Calculated properties

surface reaction Si2H6* + Cl* → SiH3SiH2* + HCl* on an Ni/Si-terminated NiSi(111) slab precovered with 6.9 Cl adatoms per nm², 1.16 nm² cell / harmonic transition-state theory on rev-vdW-DF2 (remark: this method missed its lab check on clean surfaces' barriers; the surface itself rearranges) / log10 of the reverse rate constant in s⁻¹ at 300 °C, per site at unit coverages: 3.3
uncoated hexagonal La2O3 (0001), ordered monolayer of the carboxylic acid C19H38O2 (R-COOH → RCOO* + H*, R = octadecyl, H* on a surface anion), 3.74 molecules per nm², 2 per cell / rev-vdW-DF2 (remark: includes a rearrangement of the surface) / number of gauche defects in the chains: 0 per cell / average number of molecule–surface bonds: 3 per molecule / mean bond length between adsorbate O and surface La: 2.71 angstrom